Simulation summary

formula, system, theory, remark, electric quadrupole coupling constant C_Q of the O-17 nucleus [MHz], electric-field-gradient (EFG) asymmetry η
amorphous InGaZnO4, "O atom (bonded to 1 In and 2 Ga; 3.87 Å from the defect) at interstitial H (charge -1; as a hydroxyl; nearest metals Ga at 2.5 Å, Zn at 2.7 Å, In at 3.0 Å, In at 3.2 Å and Zn at 3.6 Å)", DFT-r2SCAN, "such values missed their lab check; a learned potential made the glass; metals trap two of the electrons, and in HSE06 such forms are almost never as stable as charge +1; includes a lasting rearrangement of the glass", 5.55, 0.22